monoclinic NbY5N6 [C2/m] by r2SCAN => wavelength (dip in reflectance) 570 nm, reflectance (dip in reflectance) 10 %
tetragonal Ni5MgSc4 [P4/mmm] by r2SCAN => wavelength (dip in reflectance) 510 nm, reflectance (dip in reflectance) 36 %
monoclinic Pt4Mg7Ba3 [C2/m] by r2SCAN => wavelength (dip in reflectance) 400 nm, reflectance (dip in reflectance) 43 %
hexagonal Os3PuB2 [P6/mmm] by r2SCAN => wavelength (dip in reflectance) 480 nm, reflectance (dip in reflectance) 42 %
cubic ordered Ba0.5Sr0.5Mg0.5Zn0.5 [F-43m] by r2SCAN => wavelength (dip in reflectance) 450 nm, reflectance (dip in reflectance) 49 %
hexagonal In3Ag2RuMg3 [P-62m] by r2SCAN => wavelength (dip in reflectance) 620 nm, reflectance (dip in reflectance) 56 %
CrSbSe2 [R-3m] by r2SCAN => wavelength (dip in reflectance) 470 nm, reflectance (dip in reflectance) 42 %
hexagonal Sn3PtPd2Y3 [P-62m] by r2SCAN => wavelength (dip in reflectance) 470 nm, reflectance (dip in reflectance) 43 %
rhombohedral AlPt3Sc2 [R-3m] by r2SCAN => wavelength (dip in reflectance) 570 nm, reflectance (dip in reflectance) 48 %
BaIr2Sn2 [I4/mmm] by r2SCAN => wavelength (dip in reflectance) 720 nm, reflectance (dip in reflectance) 46 %
hexagonal Sn3RhLa3Ge2 [P-62m] by r2SCAN => wavelength (dip in reflectance) 620 nm, reflectance (dip in reflectance) 49 %
BaAg2Bi2 [P21/m] by r2SCAN+rVV10 => wavelength (dip in reflectance) 720 nm, reflectance (dip in reflectance) 41 %
orthorhombic Al3ZnSc2 [Fmmm] by r2SCAN => wavelength (dip in reflectance) 450 nm, reflectance (dip in reflectance) 43 %
tetragonal Al5PdZr [P4/mmm] by r2SCAN => wavelength (dip in reflectance) 460 nm, reflectance (dip in reflectance) 48 %
tetragonal Ag2BaBSe4 [I-42m] by r2SCAN => wavelength (dip in reflectance) 650 nm, reflectance (dip in reflectance) 11 %
monoclinic Nb2Se3 [C2/m] by r2SCAN+rVV10 => wavelength (dip in reflectance) 470 nm, reflectance (dip in reflectance) 29 %